DFT results

Crystal, Space group, System, Method, Formation energy [eV per atom]
Hg3S2Te, Cc, P1 order, PET-OMat-S (machine-learned potential), -0.12
BiSb3Te6, C2/m, C2/m order with 47% unlike pairs, DFT (PBEsol), -0.02